When the reaction Ru(tmm)(CO)3 → Ru(tmm)(CO)2* + CO (Ru(tmm)(CO)3 = tricarbonyl(trimethylenemethane)ruthenium) at a full inhibitor layer of benzoic acid (bound by PhCOOH + OH* → C7H5O2* + H2O; 0.7 per nm²) on methyl-functionalized amorphous SiO2 (model of SiOCH) with 2.8 Si-CH3/nm² and 1.4 OH/nm² (10 Pa gas pressure, 1.45 nm² cell) is calculated with transition-state theory on optB88-vdW//r²SCAN+rVV10 (remark: not checked against measurements; one patch of a glass that a learned potential made; the slab may have a lower form; with estimated vibrations), the Arrhenius activation energy of the reaction from the adsorbed state (250 °C) is 1.59 eV, the log10 of the rate constant of the reaction from the adsorbed state in s⁻¹ (250 °C) is -2.2, the log10 of the reverse rate constant in s⁻¹ (250 °C) is 8.9, the Arrhenius activation energy of desorption of the gaseous product (250 °C) is 0.42 eV, the log10 of the rate constant of desorption of the gaseous product in s⁻¹ (250 °C) is 10.0 and the log10 of the reaction probability per collision (250 °C) is -13.2.
When SiHI3 on Ni/Si-terminated NiSi(111) is calculated with r²SCAN+rVV10//rev-vdW-DF2 (remark: the same calculation in rev-vdW-DF2 missed its lab check on binding energies), the harmonic free energy of adsorption at 10 Pa (200 °C) is 0.48 eV, the harmonic free energy of adsorption at 10 Pa (300 °C) is 0.75 eV and the harmonic free energy of adsorption at 10 Pa (400 °C) is 1.00 eV.
When a free pair of neutral scandium and iron atoms (CM-frame energies, classical scattering off the repulsive wall of the lowest electronic state found) is calculated with scalar-relativistic r²SCAN (remark: not checked against measurements), the momentum-transfer cross section (at 100 eV) is 2.82 Å², the momentum-transfer cross section (at 300 eV) is 1.77 Å², the momentum-transfer cross section (at 1000 eV) is 0.984 Å² and the momentum-transfer cross section (at 3000 eV) is 0.486 Å².
We ran PBEsol on HSE06 geometries on the vacancy-F pair (V_Si–F_i) in silicon (Si) (charge -1, spin 1, about C3v symmetry, nucleus: Si with 3 Si at 2.33 to 2.36 Å, with the most spin, mean of 3 alike) and found that its net spin on the atom (in its Voronoi cell) is 0.276 electrons.
When F⁻-mediated splitting of Si(CH3)(OH)2-NHSiH3 (SiCN model cluster) at its Si–N bond under aqueous conditions (3 extra explicit H2O, [etchant] = 1 M, associative pathway) is calculated with ωB97M-V/SMD//B3LYP-D4 (remark: this method missed its lab check; in ωB97M-V/SMD it lies below a neighboring minimum, so is no barrier from that side), the Gibbs energy of the third transition state relative to the separated reactants (Si-N breaks and H transfer, 25 °C) is 65.6 kJ/mol.
We ran LAK with a full core hole on r²SCAN geometries on an O atom (neighbours Zn at 2.01 Å (which has 4 O), Zn at 2.02 Å (4 O), Zn at 2.05 Å (4 O), Zn at 2.07 Å (4 O); 1.93 Å from the defect) at an O vacancy (charge +2; the missing O was bonded to 4 Zn; nearest metals Zn at 2.0 Å, Zn at 2.1 Å, Zn at 2.2 Å, Zn at 2.8 Å and Zn at 3.3 Å) in amorphous In-Ga-Zn oxide (In:Ga:Zn = 1:1:4) (1 eV broadening, energy scale calibrated to ZnO's measured peak) (remark: not checked against measurements; a learned potential made the glass) and found that its peak cross-section of the O K-edge absorption (1st of 3 peaks) is 1.21 Mb, its peak cross-section of the O K-edge absorption (2nd of 3 peaks) is 0.57 Mb and its peak cross-section of the O K-edge absorption (3rd of 3 peaks) is 0.55 Mb.
When a Zn atom (bonded to 4 O at 1.92 to 2.00 Å) in a-In–Ga–Zn–O with cation ratio In:Ga:Zn = 1:3:2 (non-defective cell, melt-quench realization 3) is calculated with HSE06 on r²SCAN geometries (remark: such values missed their lab check; a learned potential made the glass), the quadrupole coupling C_Q of ⁶⁷Zn is 19.7 MHz.
When Nb-site Ir in amorphous NbN (avg. over sites) is calculated with DFT-r2SCAN (remark: not checked against measurements; a learned potential made the glass; some hops differ from the host atom's; some hops end in hardly any well; some hops don't start from their lowest state; sites were chosen for an easy hop of the host's atom), the activation energy of the vacancy hop relative to Nb's own (barrier difference less binding) is 0.09 eV.
We ran rev-vdW-DF2 on osmium atom replacing molybdenum in a free-standing 2H-MoTe2 monolayer (remark: a lower bound, as the guest's own compounds aren't counted; not checked against measurements) and found that its formation energy when neutral (Mo-rich, with Os from hcp Os) is 1.87 eV and its formation energy when neutral (Te-rich, with Os from hcp Os) is 1.34 eV.
When a free-standing (011) slab of polar orthorhombic (Pca21) Hf0.5Zr0.5O2 with 8 cation layers (polar axis c, Hf and Zr in alternate planes, with 1 × (O replaced by N on the positive face and H⁺ added on the negative face) per 37 Å² cell) is calculated with r²SCAN+rVV10 (remark: not checked against measurements), the effective coordination number in cation layer 7 (counted from the polarization's positive face) is 6.8 and the effective coordination number in cation layer 8 (counted from the polarization's positive face) is 5.3.
We ran RPBE on a gold adatom on copper (100) (remark: the same calculation in r2SCAN+rVV10 missed its lab check on metal adatoms) and found that its adsorption energy from the free atom (negative if bound) is -2.664 eV.
When the gas-phase reaction Al(CH3)2I → Al(CH3)I + CH3 is calculated with r²SCAN-D4//PBE0-D3(BJ) (remark: not checked against measurements), the reaction enthalpy at 298 K is 313.2 kJ/mol.
When the gas-phase dissociative ionization e⁻ + CF3CH=CHF → CF3⁺ + CHF=CH + 2 e⁻ (parent molecule: (E)-1,3,3,3-tetrafluoropropene) is calculated with PBE0-D3(BJ)//ωB97X-D3(BJ), the thermochemical threshold energy at 0 K is 13.70 eV.
We ran optB88-vdW//r²SCAN+rVV10 on the reaction MoCl5 → MoCl4* + Cl* at a full inhibitor layer of butanoic acid (bound by nPrCOOH + OH* → C4H7O2* + H2O; 4.5 per nm²), less one molecule per cell, on amorphous Al2O3 surface bearing 7.2 OH groups per nm² (slab cell with a surface area of 1.11 nm²) (remark: not checked against measurements; one patch of a glass that a learned potential made; the reference layer relaxed to a lower form; the slab has a lower form) and found that its reaction energy (from the separated reactants to the adsorbed products) is -0.46 eV.
When a free pair of neutral scandium and hafnium atoms (most stable electronic state found within the spin-unrestricted approach) is calculated with scalar-relativistic r²SCAN, the expectation value of S² (0.3 Å apart) is 0.76, the expectation value of S² (0.35 Å apart) is 0.83, the expectation value of S² (0.4 Å apart) is 0.78, the expectation value of S² (0.45 Å apart) is 0.77, the expectation value of S² (0.5 Å apart) is 0.76 and the expectation value of S² (0.6 Å apart) is 0.76.
We ran DFT (LDA) on Hf0.5Zr0.5O2 in the polar orthorhombic Pca2_1 structure with Gd replacing 6.25% and Sc replacing 6.25% of the cations, charge-balanced by vacancies on 3.12% of the O sites (zero stress, single Hf14Zr14Gd2Sc2O62 SQS, single domain, axis 1 ∥ long axis, axis 3 ∥ P (fluorite reference)) (remark: not checked against measurements; the polar phase is strongly distorted) and found that its elastic constant C11 is 319 GPa, its elastic constant C22 is 429 GPa, its elastic constant C33 is 415 GPa, its elastic constant C23 is 142 GPa, its elastic constant C13 is 101 GPa and its elastic constant C12 is 131 GPa.